| compound | space group | system | method | V/N [A^3/atom] |
|---|---|---|---|---|
| HfW5Ga2 | P-4m2 | - | DFT-LDA | 15.4 |
| RbTlBa2Cl6 | R3 | - | DFT-LDA | 34.5 |
| Sc6O | P-31m | -3% uniaxial strain along [0001] | SevenNet-l3i5 (machine-learned potential) | 20.0 |
| ScNb2B4 | Immm | - | r2SCAN+rVV10+SOC | 10.7 |